Computed values

crystal & symmetry & case & method & E$_{surf}$ [J/m²] \\
\hline
Al1 Ir1 La1 (010) & Pnma & 8.5 Å film & r2SCAN & 1.19 \\